Formula	Symmetry	System	Theory	N(E) within ~0.2 eV of EF [states/eV per atom]
YZr₄Ru₅ (110) surface	#123	film thickness 4.6 Å	DFT (PBEsol)	0.811